Calculated properties

PBEsol+DMFT predicts that CoNi2Se4 (space group C2/m) (+0.5% isotropic strain within the (010) plane) has a maximum dynamically screened moment of a d shell in the paramagnetic state of 0.241 μB, a largest equal-time local magnetic moment of any d shell of 1.432 μB and a mass enhancement m*/m of 1.364. HSE12s gives Hf2ZrSeTe5 (space group P3m1) a calculated E_gap of 0.00 eV. r2SCAN gives Ti2Ru6C (space group Fm-3m) a calculated E_gap of 0.00 eV. HSE06 predicts that Cd3PbTe4 (space group Pm-3m) (constrained to the Hg3PbTe4 lattice) has a calculated E_gap of 0.00 eV. HSE06 gives W3Se4 (space group P6_3/m) an E_form of -0.12 eV/atom. PBEsol predicts that Cd3S2Se (space group P-4m2) has an average volume per atom of 25.9 A^3/atom. AM05 gives MgCd2HgTe4 (space group P3m1) (P3m1-type order, 10% pairs of dissimilar atoms) (remark: doubtful: it includes the strain energy of another functional's geometry) an E_form of -0.44 eV/atom. PET-OMat-S (machine-learned potential) predicts that TiMo4In (space group F-43m) (constrained to the TiFe4In lattice) has a speed of sound (longitudinal, polycrystalline) of 7.485 km s⁻¹, a v_t (polycrystal) of 3.287 km s⁻¹ and a θ_D from elastic constants of 464.4 K. PET-OMAD-S (machine-learned potential) gives SiGe3 (space group P3m1) an average volume per atom of 22.0 A^3/atom. HSE06+D3(BJ) gives HfWS3Se (space group R3m) a calculated E_gap of 0.00 eV. HSE06 predicts that Cu3S2Se (space group R3m) has an average volume per atom of 18.3 A^3/atom. revTPSS gives YNi2B2C (space group I4/mmm) (+4.5% shear deformation between [001] and [100]) a density of states N(E) averaged over approximately E_F ± 0.2 eV of 0.499 states/eV per atom.